First-principles data

With N12, we obtain for In3NP2 (Cmc21) a calculated band-gap energy of 0.00 eV.
With DFT-r2SCAN, we obtain for the (0001) surface of MgFe6Ge4 (magnesium iron germanide) (R-3m, rhombohedral) (19.5 Å thick film) a net spin moment of 1.38 Bohr magnetons per atom.
With DFT-r2SCAN, we obtain for the (0001) surface of Mg2In3 intermetallic (R-3m, rhombohedral) (12.2 Å thick film) a γ_surf of 0.57 J m-2.
With DFT-PBEsol, we obtain for a neutral O interstitial in Ga2Al3P5 (I-4m2) (50-atom cell) a calculated largest Eg near the Fermi energy of 1.500 eV and a calculated highest occupied to lowest unoccupied eigenvalue gap of 1.500 eV.
With MACE-MPA-0 (machine-learned potential), we obtain for hafnium germanate (I41/amd, tetragonal) a GH of 76.84 GPa, a VRH-averaged elastic modulus E of 204.2 GPa, a C11 of 337.7 GPa, a C12 of 81.31 GPa, a C13 of 137.8 GPa and a C33 of 429.7 GPa.
Calculations on a neutral hydrogen interstitial (H(i)) in Ga6Al2Se5S3 (P3m1, trigonal) (relative to the pure elements, supercell of 48 atoms) with PBEsol+D3 (remark: doubtful: it includes the strain energy of another functional's geometry) yield a defect formation enthalpy ΔHf of 1.26 eV.
With TASK, we obtain for the (001) surface of β-rubidium silanide (13.2 Å thick film) a CBM depth below vacuum of 1.06 eV.
Calculations on the (110) surface of CaIn2SnBi2 intermetallic (Pmc21, orthorhombic) (8.5 Å thick film) with DFT-PBEsol yield a density of states N(E) averaged over approximately EF ± 0.2 eV of 0.189 states/eV per atom.
With DFT (LDA), we obtain for a (0001) film of IrZn2Ge (about 8 Å thick (on the ordered crystal's own axes), with Hg for the outermost Zn) a WF of 5.42 eV.
Calculations on the (001) surface of Ta2NbW3Mo6 intermetallic (Immm, orthorhombic) (13.4 Å thick film) with DFT-HSE06 (remark: doubtful) yield a density of states N(E) averaged over approximately EF ± 0.2 eV of 0.459 states/eV per atom.
With HSE03+SOC, we obtain for the (110) surface of CaMgLa2 (P4/mmm) (5.7 Å film) (remark: doubtful: it includes the strain energy of another functional's geometry) a γ_surf of 0.66 J m-2.
Calculations on a neutral cobalt vacancy (V(Co)) in MoIr2Co intermetallic (Cmcm, orthorhombic) (relative to the pure elements, supercell of 32 atoms) with BEEF-vdW (remark: doubtful: it includes the strain energy of another functional's geometry) yield a defect formation enthalpy ΔHf of 1.89 eV.
Calculations on a sheet of ScTeI (Pmmn) (2 layers) with rVV10 yield an E_vac − E_VBM of 5.33 eV.
With r2SCAN+D3(BJ)-ATM, we obtain for In substituting for Al in CaAu8Al4 (C2/m) (1 in 8) an energy of substitution of 0.83 eV.
Calculations on the (100) surface of Sr2MgZnBi4 intermetallic (I-4m2, tetragonal) (11.4 Å thick film) with DFT-HSE06 yield a WF of 3.89 eV.
Calculations on an iridium atom occupying a palladium lattice site (Ir(Pd)) in palladium tetrafluoride (I41md, tetragonal) (1 out of 8) with SOGGA (remark: doubtful: it includes the strain energy of another functional's geometry) yield an energy of substitution of -0.83 eV.
With DFT-PBEsol, we obtain for uranium nitride chloride (P4/nmm, tetragonal) (remark: doubtful) a density of states N(E) averaged over approximately EF ± 0.2 eV of 1.786 states/eV per atom and a degree of spin polarisation around EF of 98.74 %.
Calculations on Hf5CuZn4 intermetallic (P4/mmm, tetragonal) with vdW-DF3-opt2 (remark: doubtful: it includes the strain energy of another functional's geometry) yield a ΔHf of -0.20 eV/atom.
With PET-OMat-S (machine-learned potential), we obtain for FeCo4Pt5 intermetallic (Pmmm, orthorhombic) an incompressibility of 155 GPa.
Calculations on a bromine atom occupying a sulfur lattice site (Br(S)) in YCu2Sb2S2O4 (I4/mmm, tetragonal) (1 out of 8) with DFT (LDA) yield a density of states N(E) averaged over approximately EF ± 0.4 eV of 0.237 states/eV per atom.
Calculations on Hf3GaC (hafnium gallium carbide) (Cmcm, orthorhombic) with DFT-r2SCAN yield a density of states N(E) averaged over approximately EF ± 0.4 eV of 0.495 states/eV per atom.
Calculations on Ti2W10AlCu3 intermetallic (Fmm2, orthorhombic) with EAM (force field) yield an incompressibility of 240 GPa.
With DFT-r2SCAN, we obtain for Ag6Cu3Al2In intermetallic (C2/m, monoclinic) an average volume per atom of 15.7 Å^3/atom.
Calculations on a (100) film of Co3PtNi2 (about 11 Å thick (on the ordered crystal's own axes)) with BEEF-vdW yield a WF of 4.66 eV.